Within r2SCAN, Hf5Rh3 [P4/mmm] is found to have an enthalpy of formation of -0.71 eV per atom.
Cl₈Mn₂Rb₃ [C2/m] was studied in r2SCAN+U+rVV10, where its enthalpy of formation equals -1.78 eV per atom.